Computed values

Q: What does ωB97M-V//r2SCAN+rVV10 give for the reaction S-H* + Si2Cl6 → S-Si(SiCl3)Cl2* + HCl (first ligand exchange; SiCl3 = trichlorosilyl) on Ge(100)-(2×1) with 0.5 ML SH and 0.5 ML H, one of each per dimer, every SH on the same side of the dimer row (cell cross-section 1.28 nm² parallel to the surface) (remark: not checked against measurements)?
A: The adsorption energy before reaction, E(adsorbed) − E(separated) is -0.48 eV, the ΔE_rxn from the separated reactants to the separated products is 0.10 eV, the reaction energy for the lowest-energy site found, between separated reactants and separated products is -0.06 eV, the ΔE_rxn from the separated reactants to the adsorbed products, prior to desorption is 0.09 eV and the desorption energy of the gaseous product is 0.01 eV.

Q: What does HSE06-D3(BJ)//r2SCAN+rVV10 give for the etch step (*O)SiF3 + CHF3(g) → *OCHF2 + SiF4(g) (CHF3 breaking the last Si-O back bond; once the site has reacted with 2 HF) on amorphous SiO₂ with a surface OH density of 4.1 nm⁻² (surface Si with pre-reaction bonds to F of 1.56, 1.57 and 1.57 Å and to O of 1.60 Å, of which the 1.60 Å one breaks, lateral cell area 1.45 nm²) (remark: not checked against measurements; one patch of a glass that a learned potential made; one site of one small amorphous model; the surface is metastable, as it has a lower form)?
A: The E_ads = E(surface + reactant) − E(surface) − E(reactant) is -0.23 eV, the ΔE (separated reactants → separated products) is 0.26 eV, the net energy change from separated reactants to separated products at the best site located is -0.04 eV and the ΔE (separated reactants → adsorbed products) is -0.03 eV.

Task: estimate the HSE06-D3(BJ)//r2SCAN+rVV10 result for the reaction Si-H* + Sb(NMe2)3 → Si-Sb(NMe2)2* + HNMe2 (ligand exchange on a hydrogen-ended surface) on Si(100) (2×1) surface with two H per dimer, one on each dimer atom (cell cross-section 1.18 nm² parallel to the surface) (remark: not checked against measurements).
Answer: adsorption energy before reaction, E(adsorbed) − E(separated) -0.83 eV, ΔE_rxn from the separated reactants to the separated products -1.03 eV and ΔE_rxn from the separated reactants to the adsorbed products, prior to desorption -0.82 eV

Q: What does RPBE//r2SCAN+rVV10 give for the reaction H2O → OH* + H* (dissociative adsorption) on Pd(111) clean surface (cell cross-section 1.05 nm² parallel to the surface) (remark: not checked against measurements; its electronic state is in doubt)?
A: The adsorption energy before reaction, E(adsorbed) − E(separated) is 0.01 eV, the reaction energy relative to the separated reactants is 0.64 eV and the reaction energy ΔE, separated reactants → product, at the most favorable site found is 0.70 eV.

Q: What does r2SCAN+rVV10 give for the ligand transfer O* + COF2 → O-COF* + F*, which hands F to a top Al atom (originally bonded to 3 O) on uncovered amorphous Al₂O₃ surface (simulation cell with a 1.11 nm² cross-section parallel to the surface) (remark: not checked against measurements; one patch of a glass that a learned potential made)?
A: The E_ads of the reactant prior to reaction (more negative = stronger binding) is -1.44 eV and the reaction energy from the separated reactants to the product is -2.27 eV.

Q: What does RPBE//r2SCAN+rVV10 give for the reaction N-H* + In(NMe2)3 → N-In(NMe2)2* + HNMe2 (first ligand exchange) on β-Si₃N₄(0001) surface with 6.0 NH₂/nm² and 6.0 NH/nm² (calculated in a cell of 1.50 square nanometers) (remark: not checked against measurements)?
A: The E(pre-reaction complex) − E(surface) − E(gas-phase reactant) is 0.18 eV, the ΔE_rxn (separated reactants → separated products) is -0.28 eV, the net energy change from isolated reactants to isolated products at the most favorable site examined is 0.12 eV, the energy of the adsorbed products relative to the separated reactants, prior to desorption is -0.17 eV and the desorption energy of the gas-phase product is -0.11 eV.

Q: What does HSE06-D3(BJ)//r2SCAN+rVV10 with a CCSD(T) cluster correction give for the reaction GeH3SiH3(g) + H* → SiH3* + GeH4(g) (exchange with a surface group; the molecule's Si atom gives one of its own H atoms to the leaving group, and takes the surface's) at a surface Ge atom next to Si on H-saturated Si(001)-(2×1) surface (calculated in a cell of 2.36 square nanometers) (remark: not checked against measurements)?
A: The E(pre-reaction complex) − E(surface) − E(gas-phase reactant) is -0.51 eV, the ΔE_rxn (separated reactants → separated products) is -0.37 eV, the energy of the adsorbed products relative to the separated reactants, prior to desorption is -0.58 eV and the desorption energy of the gas-phase product is 0.21 eV.

Task: estimate the ωB97M-V//r2SCAN+rVV10 result for the reaction OH* + NH3 → NH2* + H2O (surface group's replacement) on hydroxylated anatase TiO2(001), with 4.7 terminal OH per nm² (1.28 nm² cell) (remark: not checked against measurements).
Answer: adsorption energy before reaction, E(adsorbed) − E(separated) -0.84 eV, ΔE_rxn from the separated reactants to the separated products 0.74 eV, ΔE_rxn from the separated reactants to the adsorbed products, prior to desorption 0.13 eV and desorption energy of the gaseous product 0.61 eV